compound; space group; method; calculated G0W0+SOC band-gap mismatch relative to a target of 2.3 eV [eV]
Li4CdP2; R3m; derived from G0W0@r²SCAN (with r²SCAN's spin-orbit coupling added); 0.28
antimony sulfobromide (SbSBr); Pnma; derived from G0W0@r²SCAN (with r²SCAN's spin-orbit coupling added); 0.25
Ca3SbAs; R-3; derived from G0W0@r²SCAN (with r²SCAN's spin-orbit coupling added); 0.16
Li4CdAs2; Pmm2; derived from G0W0@r²SCAN (with r²SCAN's spin-orbit coupling added); 0.65